Task: estimate the hybrid DFT (HSE06) result for a (101)-oriented slab of TiAg (approx. thickness 14 Å, Au instead of the outermost Ag).
Answer: computed bandgap 0.0 eV

Q: What does r²SCAN+rVV10 give for tetragonal ordered Cu3Zn0.5Cd0.5Sn2O6 (I4mm, no. 107)?
A: The computed bandgap is 0.0 eV.

Task: estimate the DSH result for tetragonal ordered Cd0.75Zn0.25Se (I-42m, no. 121).
Answer: computed bandgap 2.0 eV

Q: What does HISS give for the rhombohedral Ta3Mo4(10-11) surface (R-3m, no. 166) (film thickness 11.4 Å)?
A: The computed bandgap is 0.0 eV.

Task: estimate the optB88-vdW result for a (010) film of Y2NiGe (about 8 Å thick (on the ordered crystal's own axes), with Pt for the outermost Ni).
Answer: computed bandgap 0.0 eV

Q: What does hybrid DFT (HSE06) give for the tetragonal Cr2Co(101) surface (I4/mmm, no. 139) (film thickness 9.4 Å)?
A: The computed bandgap is 0.0 eV.

Q: What does hybrid DFT (HSE06) give for monoclinic W6Ag (C2/m, no. 12)?
A: The computed bandgap is 0.0 eV.

Q: What does TPSS give for Mg3PdAl3Sn2 (P-62m)?
A: The computed bandgap is 0.0 eV.

Task: estimate the HISS result for the hexagonal Ti2TaCu6(11-20) surface (P6/mmm, no. 191) (film thickness 10.9 Å).
Answer: computed bandgap 0.0 eV

Q: What does HSE12 give for the monoclinic Sr3Al2Ge4(110) surface (C2/m, no. 12) (film thickness 15.8 Å)?
A: The computed bandgap is 0.0 eV.

Task: estimate the HSE06+D3 result for a free-standing 2D crystal of monoclinic Sb6S4Te5 (C2/m, no. 12) (1L).
Answer: computed bandgap 1.0 eV

Task: estimate the DFT (r2SCAN) result for SrAs (Immm) (remark: doubtful: the gap is so narrow that the bands may be crossed or inverted).
Answer: computed bandgap 0.1 eV

Task: estimate the optB88-vdW result for the (110) surface of Pd4SiP (I41/amd) (8.0 Å film).
Answer: computed bandgap 0.0 eV

Q: What does hybrid DFT (HSE06) give for rhombohedral Sn3BiTe4 (R-3m, no. 166)?
A: The computed bandgap is 0.0 eV.

Task: estimate the DFT-PBEsol result for tetragonal ordered Nb2.5Ta0.5Ge2 (P4/m, no. 83).
Answer: computed bandgap 0.0 eV

Task: estimate the hybrid DFT (HSE06) result for the cubic CaAuAgIn(110) surface (F-43m, no. 216) (film thickness 4.9 Å).
Answer: computed bandgap 0.0 eV